First-principles data

The C-H pair (C_i–H_i) in 4H-silicon carbide (charge-state-specific ground-state geometry) was studied in DD-r²SCAN (remark: not checked against measurements), where its P_min (q = +1, EF at VBM), lowest principal value of the elastic dipole tensor Pij (P > 0 for expansion) equals 12.0 eV, its intermediate principal value of the force dipole tensor (elastic dipole, positive for dilation of the crystal) in the +1 charge state, EF at the valence band top equals 15.4 eV and its maximum principal elastic dipole, charge +1, EF − E_VBM = 0 (positive for expansion) equals 31.3 eV.
W on Hf's site in monoclinic HfO2 (P21/c) (in its lowest form at each charge) was studied in DFT (r2SCAN) (remark: the supercell may bias an open shell's anisotropy; not checked against measurements), where its algebraically smallest eigenvalue of Pij, the elastic dipole tensor, in the 0 charge state (positive if the crystal expands) equals -4.9 eV, its median of the three elastic dipole tensor eigenvalues for the defect with charge 0 (positive when the crystal tends to expand) equals -3.9 eV and its largest eigenvalue of the defect force-dipole tensor at charge 0 (positive when the defect expands the lattice) equals -1.6 eV.